Simulation summary

Compound; Symmetry; System; Method; Remark; Result
Ti3Pt2Si3; Cmcm; Ta substituting for Ti (15-fold site), 1 in 18; DFT-HSE06; -; density of states within about 0.4 eV of the Fermi energy 0.395 states/eV per atom
tetragonal Cu2Ge(100) surface; P4/nmm, no. 129; 9.2 Å film; r2SCAN+SOC; -; surface energy 1.23 J m⁻²
cubic AuCuSi; F-43m, no. 216; -; DFT-r2SCAN; -; length of lattice vector a 5.743 Å
trigonal Na3ScBr6(0001) surface; P-31c, no. 163; 6.5 Å film; DFT-PBEsol; -; surface energy 0.15 J m⁻²
Fe3CoNi6; P21/m; (010) surface, 8.0 Å film; DFT-PBEsol; -; surface energy 2.40 J m⁻²
orthorhombic Fe2Ni(100) surface; Pnma, no. 62; 10.0 Å film; BLYP; -; vacuum work function 3.39 eV
CsRbK2OI2; I4mm; -; DFT-HSE06; -; "calculated widest DOS gap near the Fermi level EF 2.513 eV; calculated ε(lowest unoccupied) − ε(highest occupied) 2.513 eV"
trigonal HfZr2W3N6; P3, no. 143; -; DFT (LDA); doubtful: it includes the strain energy of another functional's geometry; excess enthalpy over a mechanical mixture of P-6 HfWN2 and P-6 ZrWN2 -0.133 meV/atom
ZrTiCu2Si4; P4mm; neutral Si-on-Cu antisite, 32-atom cell; DFT-PBEsol; -; density of states within about 0.4 eV of the Fermi energy 0.265 states/eV per atom
monoclinic Ca2La3Ir2(110) surface; C2/m, no. 12; 7.5 Å film; DFT-PBEsol; -; density of states within about 0.2 eV of the Fermi energy 0.999 states/eV per atom
Hg2OCl; P-1; In substituting for Hg (2-fold site), 1 in 16; DFT-PBEsol; -; substitutional energy -0.75 eV
rhombohedral Y3Tl; R-3m, no. 166; In(Tl) center, under +0.75% of biaxial strain in the (111) plane, 1 in 9; SOGGA; -; density of states within about 0.4 eV of the Fermi energy 1.216 states/eV per atom
IrCu; -; (100)-oriented slab, about 11 Å thick ({111} on the underlying cubic axes), with Pt for the outermost Cu; DFT-PBEsol; -; density of states within about 0.2 eV of the Fermi energy 1.172 states/eV per atom
rhombohedral InMn2GaO6; R3, no. 146; neutral Ga(Mn) center (site 1 of 2), 40-atom cell, from the pure elements; DFT-PBEsol; -; E_form -0.49 eV
trigonal MnIr3Al2; P-3m1, no. 164; Hg(Al) center, 1 in 12; r2SCAN+rVV10; -; "density of states within about 0.4 eV of the Fermi energy 0.340 states/eV per atom; spin polarization P close to the Fermi level 54.50 %; largest on-site spin moment 3.793 μ_B"
tetragonal Sr2CuSb; I4/mmm, no. 139; -; DFT-r2SCAN; -; atomic volume 30.2 Å3/atom
hexagonal InAu2Sb; P-6m2, no. 187; neutral In(Sb) center, 32-atom cell; r2SCAN-L; -; density of states within about 0.4 eV of the Fermi energy 0.327 states/eV per atom
tetragonal MgMnSn; P4/nmm, no. 129; Ca(Mg) center, 1 in 8; DFT-PBEsol; -; "density of states within about 0.4 eV of the Fermi energy 0.622 states/eV per atom; spin polarization P close to the Fermi level -19.70 %; net μ_spin per cell 17.81 μ_B; largest on-site spin moment 2.445 μ_B"
tetragonal MoRu2Ni2(110) surface; I4mm, no. 107; 3.7 Å film; r2SCAN+rVV10; -; calculated energy band gap 0.00 eV
monoclinic Pt3In; C2/m, no. 12; Ge(In) center, 1 in 8; r2SCAN+rVV10+SOC; doubtful: it includes the strain energy of another functional's geometry; substitutional energy 1.11 eV
tetragonal Be2SnSiP4; I-4, no. 82; Cu(Be) center (site 1 of 2), 1 in 10; DFT-r2SCAN; -; "length of lattice vector a 5.262 Å; cell length c 10.60 Å; ⟨d⟩ from the doped site to its 4 NNs 2.252 Å; ΔV/V (per-atom volumes) 0.599 %"
monoclinic SrVSbO6; Cm, no. 8; -; vdW-DF2; -; atomic volume 15.3 Å3/atom
fergusonite YNbO4; C2/c; Pb substituting for Y, 1 in 4; DFT-HSE06; doubtful: it includes the strain energy of another functional's geometry; substitutional energy 8.87 eV
orthorhombic Sr3CaS4; Cmmm, no. 65; As(S) center (next to 1 Ca and 5 Sr), 1 in 16; DFT-r2SCAN; -; "net μ_spin per cell 1 μ_B; largest on-site spin moment 0.582 μ_B"